formula	symmetry	system	theory	result
gray As	-	-	optB86b-vdW	energy relative to the Cmce phase -36.28 meV atom⁻¹
Ti4CrAlN2	P-6m2	-0.5% uniaxial strain along [0001]	r2SCAN meta-GGA	net spin moment 0.4 Bohr magnetons per atom